DFT results

diffusion of the Si vacancy along the coincidence interface of Si-terminated NiSi2(111) with Ta-terminated WC-type TaN(0001) (7:12 surface unit cells, twist angle 10.9°, in-plane strain in TaN of -1% and -1%) was studied in DFT (PBEsol) (remark: the same calculation in r2SCAN missed its lab check; an idealized interface), where its E$_{seg}$ relative to the same defect in bulk NiSi$_{2}$ (negative = bound) equals 0.04 eV.